bare (101̄0) facet of hexagonal wurtzite ZnO, surface Zn atom (bonded to 3 O, and to Cl of the adsorbate; level with the adsorbate-free surface's top heavy atom) beside reacted SiMe3Cl (split into C3H9Si (on O) and Cl (on Zn)), coverage 0.75 per nm² by r2SCAN ΔSCF on r2SCAN+rVV10 geometries (remark: its lab check passed, but had no case like this; other products may be lower) => Zn 2p3/2 binding energy shift relative to the substrate peak 0.30 eV, initial-state part of BE(Zn 2p3/2) − BE(substrate Zn 2p3/2) 0.19 eV, final-state contribution to the Zn 2p3/2 core-level shift relative to the substrate peak 0.11 eV